Simulation summary

Within hybrid DFT (HSE06), Ag2ZnSiSSe3 (Cm) (-0.8% biaxial strain in the (100) plane) is found to have a min. optical phonon freq. at Γ (imag. as negative) of 44.89 cm⁻¹.
LaPtSb (P3m1) was studied in hybrid DFT (HSE06), where its computed band gap Eg equals 0.00 eV.
Within DFT (r2SCAN), Mg2LaScMn4Al2 (C222) is found to have a DOS within ~0.4 eV of EF of 0.701 states/eV per atom, an electron spin polarization in an energy window around EF of -25.56 % and a highest spin magnetic moment among all atomic sites of 2.214 μ_B.
monoclinic Cs4AuCuAs2 (C2/m, #12) (at 8 gigapascals) was studied in DFT (r2SCAN), where its mean atomic volume equals 28.1 Å3/atom.